DFT results

Q: What does optB86b-vdW give for PbInTe [R-3m]?
A: The magnetic moment is 0.00 μ_B/atom.

Q: What does r²SCAN+rVV10 give for VSb2Se7 [P-1]?
A: The theoretical Eg^dir is 0.44 eV.

Q: What does r²SCAN+rVV10 give for KCd4BiAs4 [P2/m]?
A: The magnetic moment is 0.00 μ_B/atom.

Q: What does r²SCAN give for Ti4GeSi7 [I212121]?
A: The bulk modulus B0 is 146 GPa.

Task: estimate the r²SCAN result for Sr2Mn2P2NH [Cmcm].
Answer: magnetic moment 0.00 μ_B/atom

Task: estimate the r²SCAN result for HfOsB2 [Pnma].
Answer: heat of formation -0.72 eV/atom

Q: What does r²SCAN give for Ba5(BO3)3Cl [C2221]?
A: The magnetic moment is 0.00 μ_B/atom.

Q: What does r²SCAN give for YAuRu2O6 [P1]?
A: The cell volume per atom is 13.0 A^3/atom.

Q: What does r²SCAN give for ZnGa2GeN4 [Pc]?
A: The magnetic moment is 0.00 μ_B/atom.

Task: estimate the r²SCAN+rVV10 result for SiAs2S5 [P212121].
Answer: theoretical Eg^dir 2.55 eV

Task: estimate the r²SCAN+U+rVV10 result for MgCr(CO3)2 [P21/c].
Answer: cell volume per atom 9.6 A^3/atom

Task: estimate the r²SCAN result for Cu2PtSi [I4/mcm].
Answer: heat of formation -0.25 eV/atom

Q: What does r²SCAN give for the (10-13) surface of FrK2As [P63cm] (remark: perhaps lowered by a distortion)?
A: The surface energy per unit area is 0.23 J/m2.

Task: estimate the r²SCAN result for Zr2MoN3 [Cmcm].
Answer: density ρ 7.84 g/cc, E_coh per atom 6.61 eV/atom and Fermi-level density of states 0.112 per eV per atom

Q: What does r²SCAN give for Y3B4 [Immm] (no spin)?
A: The density ρ is 4.56 g/cc, the E_coh per atom is 5.79 eV/atom and the Fermi-level density of states is 0.527 per eV per atom.

Q: What does r²SCAN+rVV10 give for SmAlSF4 [Amm2]?
A: The cell volume per atom is 13.9 A^3/atom.

Q: What does AFQMC on the volume (with the RPA's size correction) give for Th3P2N2 [R-3m]?
A: The volume from auxiliary-field quantum Monte Carlo is 21.36 A^3/atom, the AFQMC volume correction is -1.3 % and the bulk modulus K calculated with AFQMC is 124 GPa.

Q: What does r²SCAN give for Y2RuO5 [I4/m]?
A: The largest local moment is 0.79 Bohr magnetons, the saturation magnetization is 0.00 T and the energy by which FM order is favored over the best competing order is -87.9 meV per magnetic atom.

Q: What does r²SCAN give for YCo2Cu3 [Cmmm]?
A: The heat of formation is -0.09 eV/atom.

Q: What does G0W0@r²SCAN (with r²SCAN's spin-orbit coupling added) give for Hg3Cd4Te6I2 [P3m1]?
A: The theoretical minimum direct band gap (G0W0+SOC) is 1.45 eV and the theoretical minimum direct gap minus fundamental gap from G0W0 with spin-orbit coupling is 0.00 eV.

Task: estimate the HSE06 result for NaInSnO4 [Pnma].
Answer: magnetic moment 0.00 μ_B/atom

Q: What does r²SCAN give for the (211) surface of Ta3W [Pm-3n]?
A: The surface energy per unit area is 2.87 J/m2.

Task: estimate the r²SCAN+U result for Ni3IrO5 [C2/m].
Answer: density ρ 8.07 g/cc and energy above the convex hull of competing phases 155 meV per atom

Task: estimate the r²SCAN result for monoclinic Cr3S4.
Answer: bulk modulus B0 75 GPa

Q: What does r²SCAN give for Cd2Au2S3 [F222]?
A: The magnetic moment is 0.00 μ_B/atom.

Q: What does r²SCAN give for Cu3O4 [P21/c]?
A: The density ρ is 5.96 g/cc, the energy above the convex hull of competing phases is -4 meV per atom, the E_coh per atom is 3.96 eV/atom and the Fermi-level density of states is 0.35 per eV per atom.

Q: What does r²SCAN give for ZrTaN3 [Cmcm]?
A: The heat of formation is -1.52 eV/atom.

Task: estimate the r²SCAN+U result for Ni10Re2O17 [P-3].
Answer: heat of formation -1.37 eV/atom

Q: What does r²SCAN give for ThOs4B4 [P42/n]?
A: The cell volume per atom is 12.8 A^3/atom.

Q: What does r²SCAN+rVV10 give for Au2SbSe3 [P-1]?
A: The cell volume per atom is 24.9 A^3/atom.

Task: estimate the r²SCAN result for Na2Mg3Pb2 [P-42c].
Answer: cell volume per atom 25.7 A^3/atom

Q: What does r²SCAN+rVV10 give for KCuS [Pnma]?
A: The bulk modulus B0 is 20 GPa.